Simulation summary

compound & symmetry & case & theory & remark & result \\
\hline
the reaction RuCl2(CO)3* + H* → RuCl(CO)3* + HCl* on Ru(0001) precovered with 9.8 H per nm² & - & 1.02 nm² cell & harmonic transition-state theory on RPBE//rev-vdW-DF2 & the barrier may be too high, as the path starts above the reactants' lowest state; the barrier may be too low, as DFT didn't follow the whole path; DFT didn't follow the whole path; may be too fast, as any rise to the separated fragments isn't counted & log10(k$_f$/s⁻¹) at 200 °C, per site at unit coverages 0.4; log10(k$_f$/s⁻¹) at 300 °C, per site at unit coverages 2.6; log10(k$_f$/s⁻¹) at 400 °C, per site at unit coverages 4.2 \\
2H-WS2 (P63/mmc) with Mn on 4.17% of the W sites (7.7×10²⁰ cm⁻³) & - & bulk layered crystal, periodic array of neutral dopants, at the undoped r2SCAN+rVV10 lattice, site symmetry mm2, no spin-orbit coupling & LAK on r2SCAN+rVV10 geometries & not checked against measurements; another form is close in energy, and other methods may prefer it & doping-induced conduction band edge shift ΔE$_c$ for the lowest split level (majority spin) 0.034 eV; spectral weight of the lowest CBM-derived majority-spin level 64 %; shift of the second-lowest majority-spin component of the split CBM relative to the undoped CBM 0.215 eV; majority-spin spectral weight of the second-lowest level of the split bottom of the conduction band 21 % \\
monoclinic hafnium oxide & P2$_1$/c & Ti$_{Hf}$-F$_{i}$ complex, charge -2, spin 1/2, about C1 symmetry, nucleus: Ti with 7 O at 1.97 to 2.39 Å, part of the defect and with the most spin & PBEsol on HSE06 geometries & not checked against measurements & ⁴⁷Ti QCC 32.1 MHz \\
wurtzite AlN & P63mc & Hf on Al's site next to interstitial H, charge -1, C1 symmetry, local vibrational mode: the 3rd highest of 3 & r2SCAN & - & H→D isotope shift of the defect's harmonic vibrational frequency -338.9 cm^-1; H/D wavenumber ratio in the harmonic approximation on deuteration of the defect 1.359 \\